bare cubic TaN(100), distorted, Si atom (bonded to N of the surface) of reacted SiH4 (split into SiH2 (on N and Ta) and 2 × H (on Ta)), coverage 0.65 per nm²; r2SCAN ΔSCF on r2SCAN+rVV10 geometries (remark: its lab check passed, but had no case like this; the thin slab distorts; the surface is metastable, as it has a lower form; the slab is probably too thin, so it may be 0.4 eV off; other products may be lower); Si 2p3/2 BE (vs. E$_{F}$, one-point calibration to experiment): 100.82 eV